Calculated properties

zircon-type HfSiO4, silicon-site tantalum (Ta_Si)
functional: G₀W₀@r2SCAN + r2SCAN relaxation energies
remark: spin-orbit coupling matters here, and is left out; less sure for a partly filled d or f shell; an unsure finite-size correction; the host's gap may be too narrow; not converged with the cell's size; not checked against measurements
charge-state transition level (-2/-4) referenced to the VBM: 6.88 eV

Ge-H bond oxidation by H2O2 with HF in aqueous solution, Ge(GeH3)3-H cluster model of germanium, 3 more explicit waters, c(etchant) = 1 mol/L, etchant preassembled, oxidation in one step
functional: PBE0-D3(BJ)/SMD//B3LYP-D4
remark: this method missed its lab check; the change with temperature is unreliable; B3LYP-D4 and ωB97M-V disagree, so the saddle may be misplaced; ωB97M-V's barriers for Ge and SiGe are far above those from measured etch rates
log₁₀(k_TST/s⁻¹) per bond (80 °C, [preassociated etchant] = 1 M): -4.6

phosphosilicate glass (PSG) with P:Si = 1:8 (Si32P4O74 model), reaction P-O + H2S → P-SH + H-O of one molecule with one P-O bond, in the pre-reaction complex at a representative 1.56 Å P–O bond, attacked P coordinated by 4 O, leaving O by 1 P and 1 Si at 153° to the bond
functional: r2SCAN+rVV10
remark: the glass is a bond-switching model
P–O distance for the scissile bond (attacked to departing atom): 1.55 angstrom
d(P–S) between the attacked atom and the S from the molecule: 3.44 angstrom
separation of the migrating hydrogen from the molecule-derived sulfur: 1.35 angstrom
interatomic distance between the departing O and the migrating H: 4.13 angstrom

clean Rh(111) surface, band of the antisymmetric deformation of CH3 bonded to three Rh (2 modes per cell) at the reacting site after the step InMe3 → InMe2* + Me*, computational cell 1.0 nm² in area
functional: r2SCAN+rVV10
remark: not checked against measurements; the product may have lower forms
infrared intensity per cell for polarization perpendicular to the surface: 0.0 km/mol

Zn(C2H5)2(ads) → Zn(C2H5)(ads) + C2H5(ads) on O-covered Ru(0001), initial O coverage 9.8 atoms nm⁻², slab area 1.02 × 10⁻¹⁴ cm² per cell
functional: RPBE//rev-vdW-DF2
remark: the clean surface's value is doubtful; it binds differently on the clean surface
TS energy shift, covered minus clean surface, gas-referenced: 0.17 eV

non-crystalline CaMgSi2O6, reaction Ca-O + HF → Ca-F + H-O of one molecule with one Ca-O bond, at one 2.45 Å bond picked for a low product, with the attacked Ca bonded to 5 O, and the leaving O to 1 Si, 1 Mg and 1 Ca at angles of 98° and 137° to the bond
functional: PBE0-D3(BJ) on r2SCAN+rVV10 geometries
remark: the same calculation in r2SCAN+rVV10 missed its lab check on reaction energies; a learned potential made the glass; other bonds change too; the search is unsure in glasses with a metal; the molecule falls apart with no barrier
ΔrE relative to the infinitely separated molecule and glass, negative if exoergic: -1.65 eV

amorphous ternary oxide containing indium and gallium in a mole ratio of 1 to 2, H atom (of a hydroxyl; nearest O at 0.974 and 1.96 Å; its O has Ga at 1.83 Å (which has 4 O), In at 2.19 Å (6 O)) at interstitial H (charge -1; as a hydroxyl; nearest metals Ga at 2.5 Å, In at 2.7 Å, Ga at 2.8 Å, Ga at 3.0 Å and In at 3.1 Å)
functional: r2SCAN
remark: such values missed their lab check, which had only other elements; a learned potential made the glass; metals trap two of the electrons, and in HSE06 such forms are almost never as stable as charge +1
C_Q(²H): 0.262 MHz
η (EFG): 0.09

silicon vacancy close to the Si(001)/Si4O5N2 interface, 3.3 Å into the Si from interface 2, at a site bonded to 4 Si
functional: TASK
remark: one site in one model; one charge is only metastable; includes a wider rearrangement of the stack; the carrier is trapped on other atoms nearby; its rebonding leaves an atom further out short of a bond; not converged with the cell's size; a broken-symmetry spin state; the same calculation in HSE06 missed its lab check
E(0/-1) − EV, with EV of Si: 1.01 eV

bare Pt(111) surface, ordered monolayer of the thiol C2H6S (R-SH → RS* + ½ H2, R = ethyl), 4.28 × 10¹⁴ molecules/cm², 2 per cell
functional: r2SCAN+rVV10 on rev-vdW-DF2 geometries
remark: this kind of calculation missed its lab check; such changes were mostly too negative
work function change upon coating: -2.26 eV

Au in Fm-3m, La migration by the vacancy mechanism, on Au's site, paired with a vacancy of Au
functional: optB86b-vdW on r2SCAN geometries
remark: not checked against measurements
3D migration barrier: 0.40 eV
energy of the highest solute–vacancy exchange transition state above the lowest-energy solute–vacancy pair: 0.19 eV
binding energy of the solute–vacancy pair (positive values mean binding): 0.34 eV

amorphous ternary oxide containing gallium and zinc in a mole ratio of 5 to 1, O atom (bonded to 3 Ga; 3.11 Å from the defect) at interstitial H (charge -1; as a hydroxyl; nearest metals Ga at 2.4 Å, Ga at 2.6 Å, Ga at 2.7 Å, Zn at 3.0 Å and Ga at 3.2 Å)
functional: r2SCAN
remark: such values missed their lab check; a learned potential made the glass; metals trap two of the electrons
electric quadrupole coupling constant C_Q of the O-17 nucleus: 4.93 MHz
η (EFG): 0.58

AlTi2N in P63/mmc, hexagonal, vacancy-mediated migration of lithium, occupying the Al lattice site, associated with a missing Al atom
functional: r2SCAN
remark: this method missed its lab check
Q at fixed vacancy concentration: 0.85 eV

GaN(0001), with NH2 on three in four of the top Ga atoms and NH3 on the rest, after adsorbing 3.8 HF per nm², reaction HF(g) → HF(surface, split or whole), 1.05 nm² cell
functional: RPBE//r2SCAN+rVV10
remark: not checked against measurements; the polar slab has an unscreened field
coverage-averaged reaction energy, 0 → this coverage: -1.37 eV
mean differential reaction energy over the coverage step from 1.9 per nm² to this coverage: -1.29 eV

AlN(10-10):OH,H (OH on each top Al, H on each top N), recoil ejection of H from the surface, PKA: outermost H with 1 H–O bond to the surface, E_PKA = 6.419 eV, direction: outward normal, cell: 0.93 nm², temperature: 0 K, one trajectory
functional: r2SCAN molecular dynamics
ΔPE at 1.61 fs: 1.74 eV
ΔPE at 3.69 fs: 4.09 eV
ΔPE at 7.36 fs: 5.25 eV
ΔPE at 15.4 fs: 5.60 eV
ΔPE at 23.04 fs: 5.62 eV
ΔPE at 32.24 fs: 5.58 eV

SiHCl2(ads) on TiSi2(111) (C54 phase, Si-terminated, precovered with CH3 at 10.3 × 10¹⁴ cm⁻²), slab area 1.36 × 10⁻¹⁴ cm² per cell
functional: RPBE//rev-vdW-DF2
remark: the same calculation in rev-vdW-DF2 missed its lab check on clean surfaces; the surface itself rearranges; includes a transfer of charge that depends on the cell, and is probably overstated; the layer has a lower arrangement that the search missed; may include a further rebuilding of the surface
ΔEf (vs. HCl(g), SiH4(g), H2(g)): 0.12 eV

the gas-phase dissociative ionization e⁻ + TiCl4(NCMe) → TiCl3(NCMe) + Cl⁺ + 2 e⁻, NCMe: acetonitrile
functional: CCSD(T)//ωB97X-D3(BJ)
remark: not checked against measurements; a large triples correction
thermochemical threshold Eth(0 K): 16.13 eV

In-Ga-Zn oxide (amorphous, 2:1:2 metal atomic ratio), In atom (bonded to 6 O; 2.74 Å from the defect) at interstitial H (charge +1; as a hydroxyl; nearest metals Ga at 2.5 Å, Ga at 2.5 Å, Zn at 2.6 Å, In at 2.7 Å and In at 2.7 Å)
functional: HSE06 on r2SCAN geometries
remark: such values missed their lab check, which had only other elements; a learned potential made the glass; includes a lasting rearrangement of the glass
indium-115 quadrupolar coupling C_Q: -214 MHz

amorphous ternary oxide containing indium and gallium in a mole ratio of 1 to 5, Ga atom (bonded to 5 O; 3.43 Å from the defect) at an O vacancy holding one H (charge +1; as H on metal; the missing O was bonded to 3 Ga; nearest metals Ga at 1.7 Å, Ga at 2.1 Å, Ga at 2.2 Å, Ga at 3.4 Å and Ga at 3.6 Å)
functional: HSE06 on r2SCAN geometries
remark: such values missed their lab check; a learned potential made the glass; the structure isn't a minimum in HSE06; the sign means little, as η is near 1
C_Q(⁷¹Ga): -19.1 MHz

amorphous Ga-Zn oxide (Ga:Zn = 1:1), O atom (bonded to 2 Ga and 1 Zn; 2.42 Å from the defect) at interstitial H (charge -1; as a hydroxyl; nearest metals Zn at 2.5 Å, Zn at 2.6 Å, Zn at 3.0 Å, Ga at 3.0 Å and Zn at 3.2 Å)
functional: r2SCAN
remark: such values missed their lab check; a learned potential made the glass; metals trap two of the electrons
electric quadrupole coupling constant C_Q of the O-17 nucleus: 4.61 MHz
η (EFG): 0.24

bare siloxane-terminated α-quartz SiO2(0001), reaction GaMe3 → GaMe2* + Me* (dissociative adsorption), simulation box cross-sectional area: 1.44 nm2
functional: transition-state theory on r2SCAN+rVV10
remark: this method missed its lab check on barriers; may be largely strain
log10(k/s⁻¹) from the adsorbed state at 300 °C: -15.6
log10(k/s⁻¹) from the adsorbed state at 400 °C: -11.6

gas-phase dissociative ionization e⁻ + As(SMe)3 → As(SMe)2⁺ + SMe + 2 e⁻
functional: B2GP-PLYP-D3(BJ)//ωB97X-D3(BJ)
remark: not checked against measurements
thermochemical threshold Eth(0 K): 9.19 eV

Ge, substitutional sulfur dopant neighboring a substitutional tin dopant (S_Ge–Sn_Ge), at the measured lattice, charge +2, atom: S with 3 Ge at 2.49 to 2.50 Å and 1 Sn at 2.65 Å, part of the defect
functional: HSE06 ΔSCF on r2SCAN geometries
remark: such values missed their lab check, which had only other elements; one k-point can split like atoms by about 0.3 eV; less sure, as charge may have moved towards the hole
S 2p core-level binding energy shift relative to substitutional S on the Ge site in charge state 0: 1.17 eV

β-Ga2O3 in C2/m, monoclinic, gallium-site calcium neighboring a hydrogen interstitial defect (Ca_Ga–H_i), charge +1, spin 1/2, on the Ga site with 6 O at a mean 2.00 Å, about C1 symmetry, nucleus: O with 3 Ga at 1.86 to 1.95 Å, 2.77 Å from the atom with the most spin
functional: HSE06
¹⁷O HFC principal value Aii (lowest in magnitude): -0.06 MHz
¹⁷O A-tensor eigenvalue of intermediate magnitude: -0.34 MHz
¹⁷O principal hyperfine coupling constant (largest in magnitude): -21.2 MHz
core correction A1c to the ¹⁷O Fermi-contact hyperfine coupling: 5.56 MHz

H interstitial in amorphous Ga-Zn-O (Ga:Zn = 1:5), mean of the samples
functional: HSE06 + transition-state theory with r2SCAN prefactors
remark: a learned potential made the glass; the activation energy is too high, to judge by measurements
lg(D / cm² s⁻¹) at 100 °C, Fermi level at EC, with trapping at charge -1: -18.4

the gas-phase oxidative addition IrH(PF3)3 + SiH4 → IrH2(SiH3)(PF3)3
functional: PW6B95-D3(BJ)//ωB97X-D3(BJ)
remark: the same calculation in ωB97M-V missed its lab check on transition metals' reaction enthalpies
molar reaction enthalpy ΔrH at T = 298 K: -137.4 kJ mol⁻¹

AlTi2C in P63/mmc, hexagonal, one F atom captured by the Ti monovacancy, F with 3 Ti neighbors, one Al vacates its site to form the antisite Al_Ti, incl. vacancy formation, μ_F from F2(g), μ_Ti from pure Ti
functional: r2SCAN
remark: not checked against measurements
energy of solution ΔE_sol (ZPE not included): -0.58 eV
ZPE-corrected solution energy: -0.56 eV

gas-phase ion-pair formation e⁻ + Zr(vinyl)(NMe2)3 → Zr(vinyl)(NMe2)2⁺ + NMe2⁻ + e⁻
functional: ωB97M-V//ωB97X-D3(BJ)
remark: not checked against measurements
thermochemical threshold Eth(0 K): 8.65 eV

Al2O3 on (001)-oriented Si, O atom (bonded to 1 Si at 1.67 Å and 1 Al at 1.85 Å with an angle of 134°; 3.7 Å from the defect's centre; 0.2 Å into the amorphous Al2O3 from the interface) at interstitial H (charge -1; 0.9 Å into the Si from the interface) in a stack
functional: r2SCAN ΔSCF on HSE06 geometries
remark: atoms' shifts narrowly missed their lab check; one small model of the interface
O 1s core-level shift relative to the same atom in the defect-free structure: -1.64 eV

HBr* → Br* + H* on Br-precovered Mo(321) (7.2 Br atoms/nm²), slab area 1.11 × 10⁻¹⁴ cm² per cell
functional: harmonic transition-state theory on optB88-vdW//rev-vdW-DF2
remark: the same calculation in rev-vdW-DF2 missed its lab check on clean surfaces' barriers; any barrier to entering the layer is left out; the saddle is mainly another motion than the bond's breaking
log10(reaction probability per collision from the gas) at 300 °C, site blocking by the layer ignored: -0.8

ferroelectric NbLiO3 in R3c, rhombohedral, niobium-site platinum (Pt_Nb)
functional: r2SCAN
remark: the spin is unsure
on-site magnetic moment of Pt in the 0 charge state, integrated over the PAW sphere: 0.36 Bohr magnetons
on-site magnetic moment of Pt in the -2 charge state, integrated over the PAW sphere: 0.50 Bohr magnetons

monoclinic HfO2 in P21/c, Y on Hf's site next to interstitial Cu, charge +1, spin 1/2, about C1 symmetry, nucleus: Cu with 4 O at 1.90 to 1.92 Å and 2 Hf at 2.55 Å, part of the defect and with the most spin
functional: PBEsol on HSE06 geometries
remark: not checked against measurements
nuclear quadrupole coupling constant e²qQ/h of ⁶³Cu: -11.7 MHz

hydroxylated α-Al2O3(0001) with 15.3 bridging OH per nm², reaction O-H* + SiHMe3 → O-SiMe3* + H2 (first ligand exchange), simulation box cross-sectional area: 1.37 nm2
functional: r2SCAN+rVV10
E_HOMO − E_vac of the slab after the reaction step with any gaseous product removed: -4.97 eV
slab LUMO energy relative to vacuum after the reaction step (any gaseous product removed): -0.63 eV
change in outward dipole moment per cell from the pre-reaction to the post-reaction surface (any gaseous product removed): -0.21 e Å